Calculated properties

Formula & Space group & Method & Result \\
\hline
monoclinic La4GaTeS2 & P2/m & r²SCAN+rVV10 & nearest neighbours (La–S) 2.94 Å; nearest neighbours (La–Ga) 3.08 Å; nearest neighbours (La–Te) 3.17 Å \\
SrSc2S3 & P-3m1 & r2SCAN & nearest neighbours (Sc–S) 2.61 Å; nearest neighbours (Sr–S) 2.91 Å \\